[r²SCAN] amorphous In-Ga-Zn-O (In:Ga:Zn = 1:4:1), Ga atom (bonded to 4 O at 1.83 to 1.87 Å) (the 4th highest in coupling of 4 such), undefected host, quenched structure no. 1 (remark: such values missed their lab check; a learned potential made the glass): quadrupole coupling C_Q of ⁷¹Ga = -15.0 MHz, field-gradient asymmetry η = 0.12
[ωB97M-V//r2SCAN+rVV10] amorphous HfO2 with 6.7×10¹⁴ OH/cm², reaction [C2H5S]* + Hf(NMe2)4 → NMe2* + [C2H5S]Hf(NMe2)3 (Hf(NMe2)4 = tetrakis(dimethylamido)hafnium) at a full inhibitor layer of ethanethiol (bound by EtSH + OH* → C2H5S* + H2O; 3.3 per nm²), 1.19 nm² surface unit cell (remark: not checked against measurements; from a constrained structure, not a true saddle; one patch of a glass that a learned potential made; the products lie above the transition state): transition-state energy (relative to the separated reactants) = -0.39 eV
[PBEsol + spin-orbit coupling + Landauer transport] P solute at the bcc W Σ7 (321)[-111] STGB, interstitial, 1.06 solute atoms/nm² (remark: the same calculation in r2SCAN missed its lab check on pure metals' clean boundaries; may not be converged): specific resistance added to the clean boundary's = 0.12 fΩ m², specific resistance = 1.40 fΩ m², mean electron reflection probability = 52.1 %, Landauer conductance per area = 0.3722 ×10¹⁵ S/m²
[r²SCAN] CW (No. 187), freestanding [10-10]-oriented nanowire, 0.97 nm in diameter,, W18C18 per period, 36 atoms in total: mean change in bond length on relaxing from the ideal cut = -2.8 %, largest distance between nuclei across the wire = 8.9 Å
[r²SCAN] ZnO (P63mc) with Ga on 2.08% of the Zn sites (8.8×10²⁰ cm⁻³), periodic array of neutral dopants, at the undoped r2SCAN lattice, no spin-orbit coupling (remark: not checked against measurements): Fermi level above the conduction band edge (undoped host with as many electrons in jellium) = 1.064 eV
[PBE0-D3(BJ)//ωB97X-D3(BJ)] gas-phase ionizing electron–Si(CF3)F collision yielding F + Si(CF3)⁺ + 2e with the ion in a rearranged structure (remark: not checked against measurements): thermochemical threshold energy at 0 K = 12.83 eV
[r2SCAN+rVV10] α-cristobalite SiO2(101) with 4.9 single silanols per nm², after replacing 1.2 OH per nm² by F, 1.63 nm² cell: mean Bader charge (added F bonded to 1 Si) = -0.86 e, mean F-Si bond length (added F bonded to 1 Si) = 1.576 Å
[HSE06] hafnon (HfO4Si), nearest-neighbor Va_Si–Va_O pair, charge -1, spin 1/2, about C1 symmetry, nucleus: O with 1 Si at 1.62 Å and 2 Hf at 2.25 to 2.27 Å, 2.22 Å from the atom with the most spin (remark: this charge is never the stable one): principal ¹⁷O hyperfine value (smallest in size) = -64.8 MHz, principal ¹⁷O hyperfine value (middle in size) = -65.0 MHz, principal ¹⁷O hyperfine value (largest in size) = -106 MHz, core-polarization part of the isotropic ¹⁷O hyperfine coupling = 10.1 MHz
[PBEsol on r2SCAN+rVV10 geometries] Ca4Sn3O10 in the Ruddlesden-Popper structure, stress-free P21/c structure, axes of the undistorted Ruddlesden-Popper cell, a ≤ b (remark: not checked against measurements; the Ruddlesden-Popper cell can't hold tilts that may lower it): mean Born effective charge of O along a = -2.22 e, mean Born effective charge of O along b = -2.22 e, mean Born effective charge of O along c = -2.16 e
[r²SCAN] amorphous In-Zn oxide (In:Zn = 1:2), In atom (with a share of the trapped electrons; neighbours O at 2.08, 2.13, 2.20 and 2.26 Å; nearest metal In at 2.82 Å; 4.81 Å from the defect) at an O vacancy holding one H (charge -1; as H on metal; the missing O was bonded to 1 In and 2 Zn; nearest metals Zn at 1.8 Å, Zn at 2.0 Å, In at 2.2 Å, In at 3.2 Å and Zn at 3.3 Å) (remark: not checked against measurements; a learned potential made the glass; it may ionize in a larger cell; metals trap two of the electrons, and in HSE06 such forms are almost never as stable as charge +1; without the cell's charged background, about 0.2 eV higher per unit of positive charge; with the core hole its sign may differ): initial-state In 1s binding-energy shift (relative to its element's mean in the defect-free film) = 0.22 eV, initial-state In 1s binding-energy shift (relative to the same atom without the defect) = 0.20 eV
[r2SCAN+rVV10] La-doped anatase TiO2 with 1 La on the Ti sublattice and 1 Li at interstitial sites per 8 f.u., relaxed to zero stress, lowest-energy configuration sampled, SG P1 (remark: not checked against measurements): mean bond length of La = 2.350 Å, shortest bond of La = 2.263 Å, effective coordination number of La = 5.7, largest displacement of La from its ideal site = 0.04 Å, mean bond length of Ti = 1.937 Å, shortest bond of Ti = 1.742 Å
[PBEsol on r2SCAN geometries] borosilicate glass with 4 B per 15 Si and one extra Al atom, charge state 0, averaged over the lowest-energy site in each cell (remark: not checked against measurements; the glass is a bond-switching model): solution energy (against bulk Al) = 2.27 eV, solution energy (against a free Al atom) = -1.54 eV